{"formula": "boron-doped GaN, hexagonal BN-like polymorph with planarity enforced, 20.8% cation-site doping", "case": "σ = 0, single SQS configuration, Ga38B10N48", "xc": "r2SCAN", "remark": "not checked against measurements", "total energy relative to the wurtzite structure [meV per formula unit]": 387.8}
{"formula": "bare a-InGaZnO4", "case": "surface O atom (bonded to H, Ga and In; donating an H bond to O; 0.3 Å below the adsorbate-free surface's top heavy atom) beside reacted HBr (split into Br (on Zn) and H (on O)), surface coverage 0.86 nm⁻²", "xc": "r2SCAN+rVV10", "remark": "one small patch, and a learned potential made the glass; other products may be lower", "length of the O–H bond [Å]": 0.98, "length of the O–Ga bond [Å]": 1.90, "length of the O–In bond [Å]": 2.13, "H···O hydrogen-bond length (as donor) [Å]": 2.00}
{"formula": "second intermediate in the aqueous cleavage of the Si-O bond of Si(OPO(OH)2)(OSiH3)2-OSiH3 (a cluster model of SiO2) by HF", "case": "3 further explicit waters, etchant at 1 mol/L, associative path; at this point: adduct", "xc": "B3LYP-D4/C-PCM", "length of the Si–O bond to the leaving group [Å]": 1.882, "d(Si–F) of the new bond [Å]": 1.721, "angle between the newly bound group and the leaving group at the reaction center [deg]": 177}
{"formula": "amorphous oxide with a metal composition of In:Ga:Zn = 2:3:1", "case": "In atom (neighbours O at 2.08, 2.11, 2.18, 2.18 and 2.49 Å; nearest metal Ga at 3.20 Å; 5.49 Å from the defect) at an O vacancy (charge +1; the missing O was bonded to 1 In and 2 Ga; nearest metals Ga at 1.8 Å, In at 2.1 Å, Ga at 2.6 Å, Ga at 3.4 Å and Ga at 3.7 Å)", "xc": "r2SCAN", "remark": "a learned potential made the glass; this form is never the stable one in HSE06", "s-orbital spin population in the atom's PAW sphere [electrons]": 0.002, "p-orbital spin population in the atom's PAW sphere [electrons]": 0.001, "on-site d spin population (PAW sphere) [electrons]": 0.000}
{"formula": "gaseous RuCp(allyl)", "case": "name: (allyl)(cyclopentadienyl)ruthenium", "xc": "ωB97M-V//ωB97X-D3(BJ)", "Ru 4d contribution to the orbital occupied by the extra electron at the optimized anion geometry [%]": 53, "C 2p contribution to the orbital occupied by the extra electron at the optimized anion geometry [%]": 34, "Ru 5s contribution to the orbital occupied by the extra electron at the optimized anion geometry [%]": 6, "rms radius of the anion orbital holding the extra electron after geometry relaxation [Å]": 1.9}
{"formula": "gas-phase dissociative ionization e⁻ + B(tBu)Cl2 → B(tBu)Cl⁺ + Cl + 2 e⁻", "xc": "CCSD(T)//ωB97X-D3(BJ)", "remark": "not checked against measurements", "thermochemical reaction threshold ΔE(0 K) [eV]": 11.62}
{"formula": "aqueous C3H7NO2S", "case": "singlet, protonated at amine N and thiol S; ligand, in any protonation state: L-cysteinate", "xc": "B3LYP-D4/C-PCM with no outer waters", "internuclear distance between the most positively charged H and the N bonded to it [Å]": 1.030, "zero-point vibrational energy [kJ/mol]": 285.5}
{"formula": "fluorinated α-Al2O3(0001) with 10.2 F/nm²", "case": "reaction Al(acac)* + F* + Sn(acac)2(g) → Al(acac)2* + SnF(acac)(g) at a top Al atom (originally bonded to 3 F and 3 O), reconstructed surface, 1.37 nm² cell", "xc": "RPBE//r2SCAN+rVV10", "remark": "not checked against measurements; crowded by its periodic images; the starting site has a lower form; the surface has many rebuilt forms, and lower ones may exist", "reaction energy for uptake of the ligand [eV]": 0.10}
{"formula": "the aqueous cleavage of the P-O bond of PO(OH)2-OSi(OH)3 (a cluster model of phosphosilicate glass) by HF with H3O⁺", "case": "3 further explicit waters, etchant at 1 mol/L, its parts already together, associative path", "xc": "B3LYP-D4/C-PCM", "remark": "this method missed its lab check", "ΔG(lower → upper point) at T = 25 °C using the barrier-determining pair from ωB97M-V [kJ/mol]": 99.8}
{"formula": "α-cristobalite SiO2(101) terminated by 4.9 non-geminal single silanol groups per nm²", "case": "reaction O-HfCl3* + H2O2 → O-HfCl2(OOH)* + HCl (co-reactant's ligand exchange; following O-H* + HfCl4 → O-HfCl3* + HCl; the grafted Hf is bonded to one O and one OH of the surface), 1.63 nm² supercell", "xc": "transition-state theory on ωB97M-V//r2SCAN+rVV10", "remark": "r2SCAN+rVV10 missed its lab check on barriers; the products lie above the transition state", "base-10 logarithm of the per-site rate (s⁻¹, per free site) of barrier crossing from the gas at 1 Torr and 200 °C": -0.9, "base-10 logarithm of the per-site rate (s⁻¹, per free site) of barrier crossing from the gas at 1 Torr and 300 °C": -0.8, "base-10 logarithm of the per-site rate (s⁻¹, per free site) of barrier crossing from the gas at 1 Torr and 400 °C": -0.6, "log10[k(100 °C)/s⁻¹], starting from the adsorbed state": -1.7, "log10[k(200 °C)/s⁻¹], starting from the adsorbed state": 1.1, "log10[k(300 °C)/s⁻¹], starting from the adsorbed state": 2.9}
{"formula": "rocksalt Ga0.75Sc0.25N with O on 12.5% of the anion sites and compensating vacancies on 4.17% of the cation sites", "case": "σ = 0, single SQS configuration, Ga34Sc12N42O6", "xc": "r2SCAN+rVV10", "average Bader charge per Ga atom [e]": 1.73, "average Bader charge per Sc atom [e]": 1.95, "average Bader charge per N atom [e]": -1.76, "average Bader charge per O atom [e]": -1.39}
{"formula": "cleavage of the SiHBr–Cl bond in gas-phase SiHClBr", "xc": "PBE0-D3(BJ)//ωB97X-D3(BJ)", "remark": "not checked against measurements", "bond dissociation energy (BDE) at 0 K [eV]": 3.50}